Calculations on the reaction Al-O + H2 → Al-H + H-O of one molecule with one Al-O bond in Al3O3N in the amorphous state (at one 1.84 Å bond picked as typical, with the attacked Al bonded to 3 O and 1 N, and the leaving O to 3 Al at angles of 112° and 141° to the bond, before the molecule comes) with r²SCAN+rVV10 (remark: a learned potential made the glass) yield a net atomic charge on the attacked Al (Bader) of 2.46 e and a Bader charge on the leaving O atom of -1.68 e.